optB88-vdW predicts that CoNi5Al2 (I4/mmm, No. 139) has a magnetic moment of 0.3 Bohr magnetons per atom.